DFT results

| Crystal | Space group | Case | Method | Remark | Result |
|---|---|---|---|---|---|
| PdAuAl4 | I41/amd | - | DFT-r2SCAN | - | minimum principal-axis plasma energy ħω_p,min 7.80 eV; α_sol (flat surface) 22 %; −Re(ε)/Im(ε) at a wavelength of 633 nm 4.77; reflectance at 633 nm 90 %; luminous transmittance in daylight (10 nm film) 70 % |
| rhombohedral RbTeO₃ | R3m, No. 160 | - | DFT-r2SCAN | - | ΔEf -1.28 eV/atom |
| orthorhombic OsRhO₄ | Cmmm, No. 65 | - | DFT-r2SCAN | - | V/N 10.6 Å^3/atom |
| NaBeAlF6 | P-31c | - | DFT-r2SCAN | - | crystallographic density Dx 3.04 g/cm³; E_hull (compound itself excluded from the hull) 81 meV atom⁻¹; cohesion energy 5.02 eV/atom |
| orthorhombic ThAuTe₅ | Cmcm, No. 63 | - | r2SCAN+rVV10 | - | crystallographic density Dx 7.24 g/cm³; E_hull (compound itself excluded from the hull) 93 meV atom⁻¹; cohesion energy 3.83 eV/atom; Fermi-level density of states 0.29 per eV per atom |
| monoclinic GaKSe₂ | C2/c, No. 15 | - | r2SCAN+rVV10 | - | ΔEf -1.08 eV/atom |
| monoclinic LiWO₃(OH)·H₂O | Pc, No. 7 | - | r2SCAN+rVV10 | - | V/N 10.1 Å^3/atom |
| hexagonal Be₃Rh | P6₃/mmc, No. 194 | - | DFT-r2SCAN | - | magnetic moment 0.00 μ_B/atom |
| monoclinic CuBaSbSe₃ | Cc, No. 9 | - | DFT-HSE06 | - | theoretical minimum direct band gap 1.63 eV; crystallographic density Dx 5.81 g/cm³ |
| NiWO4 | P2/c | - | r2SCAN+U | - | crystallographic density Dx 7.91 g/cm³; E_hull (compound itself excluded from the hull) -62 meV atom⁻¹ |
| ZrAl3-type InPd₃ | I4/mmm, No. 139 | - | DFT-r2SCAN | - | V/N 16.0 Å^3/atom |
| tetragonal NiSiP₂ | P4̄m2, No. 115 | - | DFT-r2SCAN | - | ΔEf -0.32 eV/atom |
| monoclinic Cu₂PdNiSr₄ | Pm, No. 6 | - | DFT-r2SCAN | - | λep⟨(ħω)²⟩ 28 meV²; ω_log (r2SCAN) 10.3 meV |
| orthorhombic TaO₂Br (tantalum dioxide bromide) | Cmcm, No. 63 | - | r2SCAN+D4 | - | theoretical minimum direct band gap 2.09 eV |
| orthorhombic Co₂MnB₄ | Immm, No. 71 | - | DFT-r2SCAN | - | magnetic moment 0.00 μ_B/atom |
| rhombohedral PdBa₂Li₇ | R3m, No. 160 | - | DFT-r2SCAN | - | E(lowest non-FM order) − E(FM) 19 meV per magnetic atom |
| orthorhombic Tl₂TeO₃ (thallium(I) tellurite) | Pna2₁, No. 33 | - | r2SCAN+rVV10 | - | B0 23 GPa |
| monoclinic Y₂PbBr₄Cl₄ | C2/m, No. 12 | - | rev-vdW-DF2 | - | crystallographic density Dx 3.93 g/cm³; E_hull (compound itself excluded from the hull) 54 meV atom⁻¹ |
| Rb2ZnGeO4 | Cmc21 | - | DFT-r2SCAN | - | ΔEf -1.84 eV/atom |
| monoclinic TaO₄Cl | Cc, No. 9 | - | r2SCAN+rVV10 | without LO-TO splitting | highest optical phonon frequency at Γ 959 1/cm |
| CoNiSi4 | P4/mmm | - | DFT-PBEsol | - | logarithmic average phonon frequency ω_log 28.0 meV; λep⟨(ħω)²⟩ 271 meV² |
| tetragonal Be₂SrN₂ | I4/mcm, No. 140 | - | DD-r2SCANH with spin-orbit coupling | - | theoretical band gap 3.87 eV |
| AgTl | Pm-3m | - | DFT-r2SCAN | - | ΔEf 0.16 eV/atom |
| trigonal AlLi₂O₂F | P3̄m1, No. 164 | gap: HSE06, wavelength: 589, thickness: 500 | r2SCAN with independent particles and HSE06's gap, where absorption reaches 1 per μm | - | optical absorption edge taken at α = 1 μm⁻¹ 8.74 eV |
| HfS2 | P-3m1 | - | DFT-r2SCAN | - | ΔEf -1.80 eV/atom |
| tetragonal GaTl₄LiO₄ | I4̄, No. 82 | - | DFT-r2SCAN | - | V/N 19.0 Å^3/atom |
| caesium silver bismuth chloride double perovskite | Fm3̄m, No. 225 | - | DFT-r2SCAN | - | theoretical minimum direct band gap 3.18 eV |
| orthorhombic GeTe (germanium(II) telluride) | Pnma, No. 62 | - | r2SCAN+D4 | - | magnetic moment 0.00 μ_B/atom |
| Li2HfN2 | P-3m1 | - | DFT-r2SCAN | - | V/N 9.9 Å^3/atom |
| Zn2NiGeO5 | Cm | - | PET-OMat, Reuss's bound at 300 K (on a structure that the potential relaxed and DFT didn't) | - | KR (300 K, MLIP) 136 GPa |
| cubic OsCaCs₂H₆ | Fm3̄m, No. 225 | - | DFT-HSE06 | - | theoretical minimum direct band gap 2.54 eV |
| tetragonal PbBeF₄ (lead tetrafluoroberyllate) | I4₁/a, No. 88 | - | DFT-r2SCAN | - | magnetic moment 0.00 μ_B/atom |